Simulation summary

We ran r2SCAN on SrPtZnGa (space group R3m) and found that its mean Bader basin volume (Sr) is 21.2 Å³, its mean Bader basin volume (Pt) is 29.4 Å³, its mean Bader basin volume (Zn) is 20.9 Å³ and its mean Bader basin volume (Ga) is 19.1 Å³.
We ran r2SCAN on SrLa₁₄Y (space group P4/mmm) and found that its mean Bader basin volume (Sr) is 26.0 Å³, its mean Bader basin volume (La) is 40.0 Å³ and its mean Bader basin volume (Y) is 38.4 Å³.
When Ra₂ZnN₂ (space group I4/mmm) is calculated with r2SCAN, the mean Bader basin volume (Ra) is 30.8 Å³, the mean Bader basin volume (Zn) is 21.0 Å³ and the mean Bader basin volume (N) is 19.7 Å³.
When Y₂Ni₆B (space group Fm3̄m) is calculated with r2SCAN, the mean Bader basin volume (Y) is 13.0 Å³, the mean Bader basin volume (Ni) is 13.8 Å³ and the mean Bader basin volume (B) is 8.6 Å³.
We ran r2SCAN on SnO(SeO₃) (space group Ima2) and found that its mean Bader basin volume (Sn) is 10.6 Å³, its mean Bader basin volume (Se) is 15.2 Å³ and its mean Bader basin volume (O) is 15.3 Å³.
When Rb₂EuF₆ (space group P3̄m1) is calculated with r2SCAN, the mean Bader basin volume (Rb) is 25.1 Å³, the mean Bader basin volume (Eu) is 13.8 Å³ and the mean Bader basin volume (F) is 16.2 Å³.
We ran r²SCAN+rVV10 on C₇H₁₄N₄O₃ (space group P1̄) and found that its mean Bader basin volume (C) is 7.7 Å³, its mean Bader basin volume (H) is 4.3 Å³, its mean Bader basin volume (O) is 17.1 Å³ and its mean Bader basin volume (N) is 15.2 Å³.
We ran r2SCAN on K₃TmF₆ (space group P2₁/c) and found that its mean Bader basin volume (K) is 19.9 Å³, its mean Bader basin volume (Tm) is 12.1 Å³ and its mean Bader basin volume (F) is 18.1 Å³.
We ran r2SCAN on MgPd₆Si₄ (space group P6̄m2) and found that its mean Bader basin volume (Mg) is 6.3 Å³, its mean Bader basin volume (Pd) is 17.6 Å³ and its mean Bader basin volume (Si) is 13.1 Å³.
When Mg₂Ag₂Au₃ (space group C2/m) is calculated with r2SCAN, the mean Bader basin volume (Mg) is 6.0 Å³, the mean Bader basin volume (Ag) is 21.4 Å³ and the mean Bader basin volume (Au) is 22.5 Å³.
We ran r2SCAN on CaB₂C (space group P4₂/mbc) and found that its mean Bader basin volume (Ca) is 12.0 Å³, its mean Bader basin volume (B) is 8.1 Å³ and its mean Bader basin volume (C) is 15.9 Å³.
We ran r²SCAN+rVV10 on KLi2CuI4 (space group I-42m) and found that its mean Bader basin volume (K) is 22.1 Å³, its mean Bader basin volume (Li) is 4.6 Å³, its mean Bader basin volume (Cu) is 15.9 Å³ and its mean Bader basin volume (I) is 52.3 Å³.
We ran r²SCAN+U on Ti4VO8 (space group P1) and found that its mean Bader basin volume (Ti) is 7.8 Å³, its mean Bader basin volume (V) is 8.7 Å³ and its mean Bader basin volume (O) is 13.7 Å³.
We ran r2SCAN on Ti₃Pd₄Si₄ (space group Immm) and found that its mean Bader basin volume (Ti) is 11.0 Å³, its mean Bader basin volume (Pd) is 18.2 Å³ and its mean Bader basin volume (Si) is 14.8 Å³.
We ran r2SCAN on GaPO₂S₂ (space group P1) and found that its mean Bader basin volume (Ga) is 10.9 Å³, its mean Bader basin volume (P) is 6.1 Å³, its mean Bader basin volume (O) is 17.8 Å³ and its mean Bader basin volume (S) is 30.2 Å³.
When ordered CaIn₁.₅Ga₀.₅ (space group P3m1) is calculated with r2SCAN, the mean Bader basin volume (Ca) is 15.2 Å³, the mean Bader basin volume (In) is 31.7 Å³ and the mean Bader basin volume (Ga) is 28.0 Å³.
We ran r2SCAN on Mg₄Ga₂Bi (space group I4̄m2) and found that its mean Bader basin volume (Mg) is 8.2 Å³, its mean Bader basin volume (Ga) is 37.8 Å³ and its mean Bader basin volume (Bi) is 52.5 Å³.
When NaAc₂InS₅ (space group Cmc2₁) is calculated with r2SCAN, the mean Bader basin volume (Na) is 8.7 Å³, the mean Bader basin volume (In) is 17.4 Å³, the mean Bader basin volume (Ac) is 24.3 Å³ and the mean Bader basin volume (S) is 29.7 Å³.
We ran r2SCAN on Dy₈CoGa₃ (space group P6₃mc) and found that its mean Bader basin volume (Dy) is 20.6 Å³, its mean Bader basin volume (Co) is 29.1 Å³ and its mean Bader basin volume (Ga) is 34.1 Å³.
When C₁₀H₁₆N₈O₃ (space group I4₁) is calculated with r²SCAN+rVV10, the mean Bader basin volume (C) is 8.3 Å³, the mean Bader basin volume (H) is 4.2 Å³, the mean Bader basin volume (O) is 17.3 Å³ and the mean Bader basin volume (N) is 13.4 Å³.
When Cu₁₁Zn (space group P2/m) is calculated with r2SCAN, the mean Bader basin volume (Cu) is 11.6 Å³ and the mean Bader basin volume (Zn) is 11.5 Å³.
When Ti2IrGa3 (space group P63/mmc) is calculated with r2SCAN, the mean Bader basin volume (Ti) is 10.9 Å³, the mean Bader basin volume (Ir) is 22.5 Å³ and the mean Bader basin volume (Ga) is 16.1 Å³.
When Rb₂CaMnCl₆ (space group Fm3̄m) is calculated with r²SCAN+U+rVV10, the mean Bader basin volume (Rb) is 29.6 Å³, the mean Bader basin volume (Ca) is 12.4 Å³, the mean Bader basin volume (Mn) is 10.8 Å³ and the mean Bader basin volume (Cl) is 32.5 Å³.
When RhPd2In6 (space group P-3m1) is calculated with r2SCAN, the mean Bader basin volume (Rh) is 22.1 Å³, the mean Bader basin volume (Pd) is 22.1 Å³ and the mean Bader basin volume (In) is 21.2 Å³.
When Sr₂MgPd₄Si₃ (space group P4̄m2) is calculated with r2SCAN, the mean Bader basin volume (Sr) is 17.8 Å³, the mean Bader basin volume (Mg) is 6.5 Å³, the mean Bader basin volume (Pd) is 23.8 Å³ and the mean Bader basin volume (Si) is 18.1 Å³.
We ran r2SCAN on CaPtP₂O₇ (space group Imma) and found that its mean Bader basin volume (Ca) is 12.5 Å³, its mean Bader basin volume (Pt) is 17.5 Å³, its mean Bader basin volume (P) is 2.8 Å³ and its mean Bader basin volume (O) is 14.8 Å³.
We ran r2SCAN on Pd3Au4Bi (space group I4/mmm) and found that its mean Bader basin volume (Pd) is 15.9 Å³, its mean Bader basin volume (Au) is 18.6 Å³ and its mean Bader basin volume (Bi) is 19.8 Å³.
When Rh₄Zn₃Sn (space group R3̄m) is calculated with r2SCAN, the mean Bader basin volume (Rh) is 16.6 Å³, the mean Bader basin volume (Zn) is 10.8 Å³ and the mean Bader basin volume (Sn) is 14.1 Å³.
We ran r2SCAN on V₅Zn₂C₃ (space group R3̄m) and found that its mean Bader basin volume (V) is 9.3 Å³, its mean Bader basin volume (Zn) is 17.2 Å³ and its mean Bader basin volume (C) is 10.5 Å³.
When CsFeBP₂O₈(OH) (space group P2₁/c) is calculated with r²SCAN+U, the mean Bader basin volume (Cs) is 35.3 Å³, the mean Bader basin volume (Fe) is 7.5 Å³, the mean Bader basin volume (H) is 3.2 Å³, the mean Bader basin volume (B) is 1.1 Å³, the mean Bader basin volume (P) is 2.8 Å³ and the mean Bader basin volume (O) is 15.5 Å³.
When DyHg₂ (space group P6/mmm) is calculated with r2SCAN, the mean Bader basin volume (Dy) is 18.2 Å³ and the mean Bader basin volume (Hg) is 26.3 Å³.
We ran r²SCAN+U on Rb₃CuHg₂F₉ (space group C2/m) and found that its mean Bader basin volume (Rb) is 25.1 Å³, its mean Bader basin volume (Cu) is 8.8 Å³, its mean Bader basin volume (Hg) is 17.4 Å³ and its mean Bader basin volume (F) is 14.9 Å³.